An O atom (bonded to 4 Zn; 3.72 Å from the defect) at interstitial H (charge +1; as a hydroxyl; nearest metals Zn at 2.4 Å, Ga at 2.5 Å, Zn at 2.6 Å, Zn at 2.6 Å and Zn at 2.8 Å) in a-Ga-Zn-O (cation ratio Ga:Zn = 1:5) was studied in DFT-r2SCAN (remark: such values missed their lab check; a learned potential made the glass; includes a lasting rearrangement of the glass; the sign means little, as η is near 1), where its quadrupole coupling C_Q of ¹⁷O equals 3.18 MHz and its field-gradient asymmetry η equals 0.97.
Within rev-vdW-DF2, atomic chlorine on the silicon-terminated (112) face of tetragonal WSi2 precovered with nitrogen at 7.2 atoms/nm² (surface cell area 1.24 nm²) (remark: this method missed its lab check on clean surfaces; the surface itself rearranges) is found to have an adsorption energy (negative if bound) of -3.83 eV and a change in adsorption energy from the clean surface (positive if weaker) of -0.01 eV.
Within transition-state theory on r2SCAN+rVV10, the reaction OH* + N2H4 → NHNH2* + H2O (surface group's replacement) on hydroxylated anatase TiO2(001) (4.7 terminal OH nm⁻²) (1.28 nm² surface cell) (remark: not checked against measurements; a barrierless path may exist; the products lie above the transition state) is found to have a log10 of the rate constant of crossing the barrier in s⁻¹ (from the adsorbed state, 400 °C) of 8.0.
An ordered monolayer of the sulfonic acid C10H5F17O3S (R-SO3H → RSO3* + ½ H2, R = 1H,1H,2H,2H-perfluorodecyl) on pristine TiN(100) (molecular coverage 3.74 nm⁻², 2 per periodic cell) was studied in BEEF-vdW on rev-vdW-DF2 geometries (remark: this kind of calculation missed its lab check; such changes were mostly too negative), where its change in work function on coating equals 2.42 eV.
Within DFT-r2SCAN, an O atom (bonded to 3 Ga; 3.46 Å from the defect) at an O vacancy (charge +2; the missing O was bonded to 2 Ga and 1 Zn; nearest metals Ga at 1.6 Å, Ga at 2.4 Å, Zn at 2.7 Å, Ga at 3.0 Å and Ga at 3.5 Å) in a-InGaZnO (In:Ga:Zn = 1:4:1) (remark: such values missed their lab check; a learned potential made the glass; includes a lasting rearrangement of the glass) is found to have a quadrupole coupling C_Q of ¹⁷O of 6.07 MHz and a field-gradient asymmetry η of 0.32.
A surface Hf atom (bonded to 6 O, and to N of the adsorbate; 2.0 Å below the adsorbate-free surface's top heavy atom) beside intact adsorbed aniline on hydroxylated monoclinic HfO2(-111) slab carrying 2.3 terminal OH groups, 2.3 bridging OH groups and 2.3 H2O molecules per square nanometer of surface (adsorption density 0.76 nm⁻²) was studied in HSE06 ΔSCF on r2SCAN+rVV10 geometries (remark: its lab check passed, but had no case like this; its calibration, in a metal, may not carry over; less sure for a transition metal in a compound), where its core-level Hf 4f7/2 binding energy (from the vacuum level of the adsorbate-free surface, calibrated to one measured line) equals 21.03 eV.
a rearranged form of bare β-Si3N4(0001), after adsorbing 9.3 Cl per nm² (1.50 nm² cell) was studied in HSE06//r2SCAN+rVV10 (remark: a rebuilt layer, which a real surface needn't reach), where its shift of the vacuum level from the unmodified surface (against the potential deep in the slab) equals 0.50 eV.
Within harmonic transition-state theory on rev-vdW-DF2, the decomposition of CH3OH* to CH2OH* + H* over Rh(211) in the presence of coadsorbed cyclopentadienyl (Cp) at 1.7 nm⁻² (surface cell area 1.78 nm²) (remark: this method missed its lab check on clean surfaces' barriers; the search may have missed a lower arrangement of the layer) is found to have a log10 of the forward rate constant in s⁻¹ (200 °C) of 8.3, a log10 of the forward rate constant in s⁻¹ (300 °C) of 8.9, a log10 of the forward rate constant in s⁻¹ (400 °C) of 9.4 and a log10 of the backward rate constant in s⁻¹ (300 °C, per site at unit coverages) of 4.9.
The point defect Zr_i in monoclinic ZrO2 (N↑ − N↓ equivalent to 0 μB at q = 0 and 1 μB at q = -1, higher-lying local minimum at q = 0) was studied in DD-r2SCAN (remark: a lower electronic state was found; such values missed their lab check), where its relaxation energy (charge 0, from the geometry of charge -1) equals 0.72 eV.
the gas-phase silylation Ti(N(CH3)2)2Cl2 + Si2H6 → Ti(N(CH3)2)(SiH3)Cl2 + SiH3N(CH3)2 was studied in PW6B95-D3(BJ)//ωB97X-D3(BJ) (remark: not checked against measurements), where its activation enthalpy at 298 K (from separated reactants, singlet path) equals 82.1 kJ/mol.
The band of the bend of OH bonded to Si (mixed with the Si-O stretch of OH bonded to Si; the lower in wavenumber of 2 such; one mode per cell) at the reacting site before the step O-SiMe3* + AlMe2(OiPr) → O-AlMe(OiPr)* + SiMe4 (earlier: SiMe3(NMe2) binds at O-H and loses NMe2 as HNMe2) on α-cristobalite SiO2(101) slab bearing 4.9 single silanols (≡Si-OH) per square nanometer of surface (cell area 1.6 nm²) was studied in DFT-PBEsol (remark: such values missed their lab check in r2SCAN+rVV10), where its harmonic wavenumber equals 874 cm-1.
Within DFT-r2SCAN, an O atom (bonded to 2 In and 1 Ga; 3.47 Å from the defect) at an O vacancy (charge 0; the missing O was bonded to 3 In; nearest metals In at 1.6 Å, In at 1.8 Å, In at 2.3 Å, Ga at 3.6 Å and In at 3.8 Å) in a-In-Ga-O (cation ratio In:Ga = 3:1) (remark: not checked against measurements; a learned potential made the glass; with the core hole its sign may differ) is found to have an initial-state O 1s binding-energy shift (relative to its element's mean in the defect-free film) of -0.08 eV and an initial-state O 1s binding-energy shift (relative to the same atom without the defect) of 0.05 eV.
An In atom (bonded to 6 O; 2.84 Å from the defect) at an O vacancy (charge +2; the missing O was bonded to 1 In and 3 Ga; nearest metals Ga at 1.8 Å, Ga at 2.3 Å, In at 2.8 Å, Ga at 3.2 Å and Ga at 3.5 Å) in amorphous In-Ga oxide (In:Ga = 1:2) was studied in DFT-r2SCAN (remark: not checked against measurements; a learned potential made the glass; without the cell's charged background, about 0.2 eV higher per unit of positive charge; with the core hole its sign may differ), where its initial-state In 1s binding-energy shift (relative to its element's mean in the defect-free film) equals 0.27 eV and its initial-state In 1s binding-energy shift (relative to the same atom without the defect) equals -0.26 eV.
The point defect Zr_Si in TaSi2 (#180) was studied in DFT-r2SCAN, where its Bader charge of Zr equals 1.22 e, its magnetic moment of Zr equals 0 μB, its relaxation volume equals 12.6 Å³, its shortest Zr-Si distance equals 2.68 Å and its shortest Zr-Ta distance equals 2.74 Å.
gaseous Cu(nacnac)(NCMe)⁻ (doublet, anion of: (acetonitrile)(N,N'-dimethyl-2,4-pentanediiminato)copper) was studied in ωB97X-D3(BJ) (remark: the ion is at best metastable), where its Hirshfeld charge on the Cu atom equals 0.30 e, its Hirshfeld charge on the N,N'-dimethyl-2,4-pentanediiminato ligand equals -0.64 e, its Hirshfeld charge on the acetonitrile ligand equals -0.66 e, its Hirshfeld spin population on the Cu atom equals 0.10, its Hirshfeld spin population on the N,N'-dimethyl-2,4-pentanediiminato ligand equals 0.03 and its Hirshfeld spin population on the acetonitrile ligand equals 0.86.
Cl_i in a-In-Ga-Zn-O (In:Ga:Zn = 5:1:3) was studied in DFT-r2SCAN (remark: a learned potential made the glass; not checked against measurements; a lower hop is often missed; one hop doesn't show how mobile it is), where its standard deviation over sites of the lowest single-hop barrier (charge -1, Cl moves to another place) equals 0.81 eV.
Within HSE06 on r2SCAN geometries, a Ga atom (neighbours O at 1.85, 1.87 and 1.87 Å; H at 1.61 Å; nearest metal Zn at 2.87 Å; 1.61 Å from the defect) at an O vacancy holding one H (charge +1; as H on metal; the missing O was bonded to 2 Ga and 2 Zn; nearest metals Zn at 1.7 Å, Ga at 1.9 Å, Ga at 2.3 Å, Zn at 2.4 Å and Ga at 3.4 Å) in a-InGaZnO (In:Ga:Zn = 1:3:2) (remark: such values missed their lab check; a learned potential made the glass) is found to have a quadrupole coupling C_Q of ⁷¹Ga of 14.1 MHz and a field-gradient asymmetry η of 0.41.
Within r2SCAN+rVV10//rev-vdW-DF2, the reaction CH2OH* → HCHO* + H* on Al/Cu-terminated η2-CuAl(001) (axes b < c < a) (remark: the same calculation in rev-vdW-DF2 missed its lab check) is found to have an activation barrier from the adsorbed reactant of 0.79 eV.
Within DFT-HSE06, an O vacancy with added H near the interface of amorphous SiO2 on β-Ga2O3(-201) (1.0 Å into the β-Ga2O3 from interface 1) (remark: one site in one model) is found to have a net spin moment (charge state -1) of 0.00 μB, a length of the H atom's shortest bond, to Ga (charge state -1) of 1.608 Å and an intrinsic atomic orbital (IAO) charge of the H atom (charge state -1) of -0.18 e.
An ordered monolayer of the thiol C6H6S (R-SH → RS* + ½ H2, R = phenyl) on adsorbate-free Re(0001) surface (molecular coverage 4.36 nm⁻², 2 per periodic cell) was studied in r2SCAN+rVV10 on rev-vdW-DF2 geometries (remark: not checked against measurements), where its reaction energy per molecule (from the uncoated surface and the gas, negative if favourable) equals -2.42 eV and its work function of the uncoated surface equals 5.17 eV.
The Ti_Si-C_Si associate in 4H-SiC (#186) (4H polytype, charge -1, spin 1/2, on the quasi-cubic site of Si and the quasi-cubic site of Si, about C1 symmetry, nucleus: Ti with 4 C at 2.05 to 2.10 Å, part of the defect and with the most spin) was studied in PBEsol on HSE06 geometries, where its net spin on the atom (in its Voronoi cell) equals 0.498 electrons.
Within LDA on r2SCAN+rVV10 geometries, a free-standing (111) slab of polar orthorhombic (Pca21) ZrO2 with 6 cation layers (polar axis along c, 1×2 supercell (92 Å²) with 2 OH⁻ adsorbed on the positive surface and 2 H⁺ on the negative, 1 Si substituting for Zr in the negative surface's outermost cation layer) (remark: the same calculation in r2SCAN+rVV10 missed its lab check) is found to have a segregation energy from the film's middle (negative if favorable) of -1.064 eV per Si.
a slab model of the tetragonal Hf0.5Zr0.5O2 (101) surface (P42/nmc, free-standing, 6 cation layers) (indexed on a 3.6 × 3.6 × 5.2 Å cell, Hf and Zr in alternate planes, bare, doped with 1 La for Hf and 1 F for O per 45 Å² cell, dopants in the second cation layer) was studied in one-shot HSE06 on r2SCAN+rVV10 orbitals and geometries (remark: the same calculation in r2SCAN+rVV10 missed its lab check; includes a move of the F to the surface; the doped film is only metastable with the dopants in the middle), where its segregation energy from the film's middle (negative if favorable) equals -0.293 eV per La.
a V_O–2H complex near the o-Hf0.5Zr0.5O2(100)/a-SiO2 interface (in o-Hf0.5Zr0.5O2, 0.3 Å away from interface 1) was studied in DFT-r2SCAN (remark: one site in one model; its depth differs with its charge; the same calculation in HSE06 missed its lab check), where its transition level above valence band of orthorhombic Hf0.5Zr0.5O2 (+2/0) equals 3.01 eV.
Within r2SCAN+rVV10, bixbyite-type Y2O3(111) prehydroxylated with 3.1 OH/nm² in bridge sites, after uptake of 4.1 HCl/nm² (1.94 nm² surface cell) (remark: a rebuilt layer, which a real surface needn't reach) is found to have a mean Bader charge before the modification (lifted surface O bonded to 1 H of the added atoms) of -1.35 e and a mean Bader charge after the modification (lifted surface O bonded to 1 H of the added atoms) of -1.20 e.
a single Hf adatom at a B step (with a triangular microfacet) of Ru(0001) was studied in transition-state theory on RPBE with PBEsol's prefactor (remark: the same calculation in r2SCAN+rVV10 missed its lab check on barriers; the prefactor is assumed, and may be tenfold off), where its rate per path of descending the step by exchange (25 °C) equals 31 s⁻¹, its rate per path of descending the step by exchange (100 °C) equals 4500 s⁻¹, its rate per path of descending the step by exchange (250 °C) equals 1.3e+06 s⁻¹ and its rate per path of descending the step by exchange (400 °C) equals 3.1e+07 s⁻¹.
Within harmonic transition-state theory on optB88-vdW//rev-vdW-DF2, the reaction hfac* → CF3CCHC(CF3)O* + O* on Al/Cu-terminated θ-CuAl2(101) (hfac: hexafluoroacetylacetonate) (remark: the same calculation in rev-vdW-DF2 missed its lab check on barriers; the surface itself rearranges; further bonds break past the saddle) is found to have a log10 of the forward rate constant in s⁻¹ (200 °C) of 9.6, a log10 of the forward rate constant in s⁻¹ (300 °C) of 10.2 and a log10 of the forward rate constant in s⁻¹ (400 °C) of 10.6.
Al diffusion along the Σ17 (530)[001] symmetric tilt grain boundary in bcc Mo was studied in RPBE (remark: the same calculation in r2SCAN missed its lab check), where its segregation energy from its most stable site in bulk Mo (negative if bound) equals -0.13 eV.
Within r2SCAN+rVV10, a Cl atom (no bond to the surface; accepting 3 H bonds from O) of reacted HCl (split into Cl (with no bond to the surface) and H (on O)) on OH-terminated α-Al2O3(0001) with terminal and bridging OH densities of 5.1 and 5.1 nm⁻², respectively (adsorption density 0.73 nm⁻²) (remark: other products may be lower) is found to have a shortest hydrogen-bond length from H to its acceptor (accepted from O) of 1.76 Å and a height above the adsorbate-free surface's top heavy atom of 1.0 Å.
Within DFT (LDA), tetragonal (P42/nmc) HfO2 with Mg on 3.12% of the cation sites and Mo on 3.12% of the cation sites (stress-free, one quasi-random Hf30MgMoO64 cell) (remark: not checked against measurements) is found to have a shortest edge of the pseudocubic cell of 5.006 Å, a middle edge of the pseudocubic cell of 5.007 Å and a longest edge of the pseudocubic cell of 5.109 Å.
Bi-doped Si3Ge (P-4m2, 0.521% of Si sites substituted, 1.9×10²⁰ cm⁻³) (ordered alloy, neutral dopant supercell, mm2 site bonded to 2 Si and 2 Ge, cell not relaxed after doping (undoped r2SCAN lattice), no spin-orbit) was studied in DFT-r2SCAN (remark: not checked against measurements; another form is close in energy, and other methods may prefer it; the sampled k-points may miss some valleys), where its Fermi level above the conduction band edge equals 0.213 eV.
Within DFT-r2SCAN, N on O's site next to Ta on Hf's site in HfZrO4 (Pc) (polar orthorhombic phase, Hf and Zr in alternate (001) planes, charge +2, at a 3-fold site of O, C1 symmetry) is found to have a bond length N-O (at the defect) of 1.544 Å and a net spin moment of 0 μB.